Calculated properties

Calculations on the reaction Ta-O-H* + SiH3(NiPr2) → Ta-O-SiH3* + HNiPr2 (next cycle's ligand exchange; following O-H* + TaCl5 → O-TaCl4* + HCl and then O-TaCl4* + H2O → O-TaCl3(OH)* + HCl and then O-TaCl3(OH)* + H2O → O-TaCl2(OH)2* + HCl and then O-TaCl2(OH)2* + H2O → O-TaCl(OH)3* + HCl and then O-TaCl(OH)3* + H2O → O-Ta(OH)4* + HCl; the grafted Ta is bonded to one O and one OH of the surface) on (101) surface of α-cristobalite SiO2 with 4.9 Q³ silanols per nm² (periodic cell with a 1.63 nm² cross section) with r2SCAN+rVV10 yield an outward dipole of the supercell after the reaction and removal of any gaseous by-product, minus that of the pre-reaction surface of -0.08 e Å. Calculations on an O atom (bonded to 1 Ga and 3 Zn; to 1 Ga and 2 Zn without the defect; 2.63 Å from the defect) at an O vacancy holding one H (charge -1; as H on metal; the missing O was bonded to 1 In, 1 Ga and 1 Zn; nearest metals Zn at 2.2 Å, Ga at 2.2 Å, In at 2.5 Å, Ga at 2.8 Å and Zn at 3.1 Å) in amorphous In-Ga-Zn oxide (In:Ga:Zn = 1:4:1) with HSE06 on r2SCAN geometries (remark: such values missed their lab check; a learned potential made the glass; it may ionize in a larger cell; metals trap two of the electrons, and in HSE06 such forms are almost never as stable as charge +1) yield a ¹⁷O NMR quadrupolar coupling parameter C_Q of -2.35 MHz. With HSE06 ΔSCF on r2SCAN geometries, we obtain for substitutional La on the Hf site neighboring an interstitial H atom in monoclinic hafnium dioxide [No. 14] (charge 0, atom: Hf with 7 O at 2.05 to 2.18 Å, 2.7 Å from the defect) (remark: such values missed their lab check, which had only other elements; the frozen core may make Hf's shifts 10 to 20% too large) a Hf 4f core-level binding energy shift from the defect-free crystal of 0.20 eV. Calculations on C on Si's site near the interface of nitrided SiO2 on the polar faces of 4H-SiC (0.7 Å into the 4H-SiC from interface 1, the Si face, (0001), of 4H-SiC against nitrided SiO2, at a site bonded to 3 C + 1 N, Fermi level at the VBM of 4H-SiC, against graphite and Si) with DFT-r2SCAN (remark: one site in one model; not checked against measurements) yield a defect formation energy E_f for q = +1 of 4.73 eV, a defect formation energy E_f for q = 0 of 4.83 eV, a defect formation energy E_f for q = -1 of 7.29 eV and a defect formation energy E_f for q = -2 of 10.05 eV. Calculations on an O atom (bonded to 1 Ga and 3 Zn; 3.90 Å from the defect) at interstitial H (charge +1; as a hydroxyl; nearest metals Zn at 2.3 Å, Zn at 2.4 Å, Ga at 2.6 Å, Zn at 2.7 Å and Zn at 3.1 Å) in Ga-Zn-O in the amorphous phase (Ga:Zn at. ratio 1:2) with HSE06 on r2SCAN geometries (remark: such values missed their lab check; a learned potential made the glass; includes a lasting rearrangement of the glass; the sign means little, as η is near 1) yield a ¹⁷O NMR quadrupolar coupling parameter C_Q of -3.16 MHz. With PBEsol on r2SCAN geometries, we obtain for substitutional La on the Ni site in Ni2Al3 [No. 164] (chemical-potential range limited by precipitation of the pure elements or by vacancies forming spontaneously, without other compounds as competing phases) (remark: not checked against measurements) a defect formation energy of dissolved La, Ni-rich chemical potentials, bulk La reference of 2.97 eV and a defect formation energy of dissolved La, Al-rich chemical potentials, bulk La reference of 1.41 eV. Calculations on the gas-phase dissociative electron attachment e⁻ + GaH2(hmds) → GaH(hmds)⁻ + H (hmds: bis(trimethylsilyl)amido) with ωB97M-V//ωB97X-D3(BJ) (remark: not checked against measurements) yield a thermochemical threshold at 0 K of 1.64 eV. With TASK, we obtain for an O vacancy with added H and NH2 near the interface of SiO2 on Si(001) (model 2) (d_int = 0.8 Å (in Si, from interface #1)) (remark: one site in one model; a metastable level in HSE06; a lower structure may be missing; the same calculation in HSE06 missed its lab check) an E(+2/+1) − EV, with EV of Si of 0.13 eV. Calculations on a Ga atom (bonded to 4 O; 3.85 Å from the defect) at an O vacancy (charge +2; the missing O was bonded to 1 In and 1 Ga; nearest metals In at 2.3 Å, Zn at 2.9 Å, Ga at 3.1 Å, In at 3.2 Å and In at 3.3 Å) in InGaZnO4 quenched into the amorphous state at 3 K ps⁻¹ with DFT-r2SCAN (remark: not checked against measurements; a learned potential made the glass; includes a lasting rearrangement of the glass; without the cell's charged background, about 0.2 eV higher per unit of positive charge; with the core hole its sign may differ) yield an initial-state Ga 1s core-level shift (CLS) from the mean Ga binding energy in the defect-free film of 0.38 eV and an initial-state gallium 1s core-electron binding energy minus that of the same atom without the defect of 0.11 eV. With transition-state theory on ωB97M-V//r2SCAN+rVV10, we obtain for the reaction CH3(g) + H* → CH4(g) (abstraction by a radical) at a surface N adatom on H-covered AlN(0001)-2×2 with N adatoms (1.00 nm² cell) (remark: r2SCAN+rVV10 missed its lab check on barriers; a higher saddle may lie on the way; the barrier may be largely the molecule's release from another site) a decadic logarithm of the rate per available site in 1/s, from the gas phase over the barrier, at 1 Torr and 1100 °C of 1.6, a decadic logarithm of the rate per available site in 1/s, from the gas phase over the barrier, at 1 Torr and 1350 °C of 2.1 and a decadic logarithm of the rate per available site in 1/s, from the gas phase over the barrier, at 1 Torr and 1600 °C of 2.4. Calculations on the gas-phase ion-pair formation e⁻ + SeMe(tBu) → SeMe⁻ + tBu⁺ + e⁻ with ωB97M-V//ωB97X-D3(BJ) (remark: not checked against measurements) yield a thermochemical threshold at 0 K of 7.39 eV. Calculations on substitutional Mg at the Al site of the Σ5 (310)[001] symmetric tilt grain boundary in CsCl-type RhAl (substitutional at the most open Al site, one solute per 0.84 nm²) with DFT-r2SCAN (remark: not checked against measurements) yield a segregation energy relative to a substitutional site in bulk RhAl (negative = favorable segregation) of -0.07 eV.